First-principles data

| Crystal | Symmetry | System | Method | Remark | Result |
|---|---|---|---|---|---|
| tetragonal BrCs3I2 | No. 123 | (1 1 0)-oriented surface, 12.5 Å film | GGA-PBEsol | - | surface energy 0.13 J/m² |
| monoclinic aluminium selenide (Al2Se3) | No. 9 | (0 1 0)-oriented surface, 13.4 Å film | LDA | doubtful: it includes the strain energy of another functional's geometry | surface energy 0.50 J/m² |
| tetragonal Al3AsSb2 | No. 115 | neutral Al_{i}, 24-atom cell | GGA-PBE | - | largest shift of a host atom 0.120 Å |
| PbSbAsO6 | P-31c | - | HSE | - | calculated band gap 3.29 eV |